Crystal & Space group & System & Method & Remark & Result \\
\hline
a-Al$_2$O$_3$ with a surface OH coverage of 7.2 per nm² & - & butylsilane adsorbed, 1.11 nm² supercell & transition-state theory on rev-vdW-DF2//r2SCAN+rVV10 & not checked against measurements; includes a surface proton's move; one patch of a glass that a learned potential made; the slab has a lower form & Arrhenius activation energy of molecular desorption (250 °C) 0.55 eV; log10 of the rate constant of molecular desorption in s⁻¹ (150 °C) 11.1; log10 of the rate constant of molecular desorption in s⁻¹ (250 °C) 12.4 \\
gaseous MoOF & - & 10 Pa in 100 Pa N$_2$ & unimolecular rate theory on CCSD(T)//PBE0-D3(BJ) & the same calculation in ωB97M-V missed its lab check on main-group rates & log10 of an upper bound on the total one-step unimolecular decomposition rate in s⁻¹ (100 °C) -71.5; log10 of an upper bound on the total one-step unimolecular decomposition rate in s⁻¹ (200 °C) -54.3; log10 of an upper bound on the total one-step unimolecular decomposition rate in s⁻¹ (300 °C) -43.2; log10 of an upper bound on the total one-step unimolecular decomposition rate in s⁻¹ (400 °C) -35.3 \\
the reaction RuCl2(CO)3* + Si(CH3)3* → RuCl(CO)3* + SiCl(CH3)3* on Ru(0001) & - & - & r2SCAN+rVV10//rev-vdW-DF2 & the same calculation in rev-vdW-DF2 missed its lab check; an earlier saddle may be higher & activation barrier from the separately adsorbed reactants 1.57 eV \\
GaAs & F-43m & recoiling As atom, bonded to 4 Ga, 144-atom cell at 0 K, kicked along [-0.2 -1 -0.57], 29° from pointing at a bonded neighbour, on a line that passes 1.2 Å from the Ga atom 2.1 Å ahead & r2SCAN molecular dynamics & not checked against measurements; from the kinematics of one head-on collision with a free atom & minimum Xe ion energy to give the threshold recoil (for any lasting damage) 23.3 eV; minimum electron energy to give the threshold recoil (for any lasting damage) 496 keV \\
gaseous N2F4⁻ & - & doublet, in loosely held pieces, anion of: tetrafluorohydrazine & ωB97X-D3(BJ) & - & shortest N-F distance 1.392 Å; N-N distance 1.252 Å \\
excess Al atom in non-crystalline CaMgSi$_2$O$_6$ & - & total charge +2, E$_F$ halfway between the band edges, sample mean over cells with the metal at each cell's lowest-energy site & r²SCAN & not checked against measurements; a learned potential made the glass; charge or spin leaves the guest in some cells & solution energy (against bulk Al) -0.80 eV; solution energy (against a free Al atom) -4.39 eV \\
In-Ga-Zn oxide (amorphous, 1:1:4 metal atomic ratio) & - & O atom (bonded to 1 In and 3 Zn at 1.93 to 2.16 Å), pristine, quenched model 2 & LAK on r2SCAN geometries & such values missed their lab check; a learned potential made the glass & quadrupole coupling C_Q of ¹⁷O -1.93 MHz \\
the reaction MoCl5(g) + 5/6 (CH3)2NNH2(g) → Mo(s) + 5/3 HCN(g) + 5 HCl(g) & - & - & ωB97M(2) with measured sublimation enthalpies & the same calculation in ωB97M-V missed its lab check & reaction enthalpy at 298 K 1.02 eV \\